At the r2SCAN on HSE06 geometries level, a Bi dopant on an Al site in sapphire (Al2O3) (charge +1, spin 1/2, about C3 symmetry, nucleus: Al with 6 O at 1.82 to 2.00 Å, 3.43 Å from the atom with the most spin, mean of 3 alike) shows a quadrupole coupling eQVzz/h of ²⁷Al of -4.51 MHz and a net spin on the atom (in its Voronoi cell) of -0.001 electrons.
At the DD-PBE0 on HSE06 geometries level, Y on Al's site next to a vacancy of N in wurtzite AlN (P63mc) (charge -1, spin 1, about Cs symmetry, nucleus: Al with 4 N at 1.86 to 1.90 Å, 5.32 Å from the atom with the most spin, mean of 2 alike) (remark: the ground state is unsure) shows a quadrupole coupling eQVzz/h of ²⁷Al of 2.29 MHz and a net spin on the atom (in its Voronoi cell) of 0.011 electrons.